Computed values

We ran HISS on H_i near the SiO2/GaN interface, both polar faces of GaN (3.9 Å into the amorphous SiO2 from interface 2, the N face, (000-1), of GaN against SiO2, bonded to 1 O at charge +1, bonded to 1 Ga at charge -1) (remark: one site in one model; shallow levels aren't counted; probably a metastable form) and found that its equilibrium charge state with E_F = E_VBM of GaN is 1 e and its most stable defect charge when the Fermi energy is at the bottom of the GaN conduction band is -1 e.

We ran HSE06 on near-interface N vacancy in Al2O3/GaN(0001) (1.5 Å into the GaN from interface 1, the Ga face, (0001), of GaN against Al2O3, at a site bonded to 4 Ga) (remark: one site in one model; shallow levels aren't counted; the defect moves or rebonds away from this site; includes a wider rearrangement of the stack) and found that its equilibrium charge state with E_F = E_VBM of GaN is 3 e and its most stable defect charge when the Fermi energy is at the bottom of the GaN conduction band is 1 e.

We ran HSE06 on an N vacancy near the interface of Si3N4 on the polar faces of GaN (3.3 Å into the GaN from interface 2, the N face, (000-1), of GaN against Si3N4, at a site bonded to 4 Ga) (remark: one site in one model; shallow levels aren't counted) and found that its equilibrium charge state with E_F = E_VBM of GaN is 3 e and its most stable defect charge when the Fermi energy is at the bottom of the GaN conduction band is -1 e.

We ran TASK on an N vacancy near the interface of pseudomorphic Al0.25Ga0.75N on GaN(0001) (1.6 Å into the Al0.25Ga0.75N from interface 2, the N face, (000-1), of GaN against Al0.25Ga0.75N, at a site bonded to 1 Al + 3 Ga) (remark: one site in one model; shallow levels aren't counted) and found that its equilibrium charge state with E_F = E_VBM of GaN is 1 e and its most stable defect charge when the Fermi energy is at the bottom of the GaN conduction band is -1 e.

When an N dangling bond (backed by three Ga) with O in place of the N near the interface of Al2SiO5 on GaN(0001) (1.2 Å into the GaN from interface 2, the N face, (000-1), of GaN against Al2SiO5) is calculated with HISS (remark: one site in one model; shallow levels aren't counted), the equilibrium charge state with E_F = E_VBM of GaN is 2 e and the most stable defect charge when the Fermi energy is at the bottom of the GaN conduction band is 0.00 e.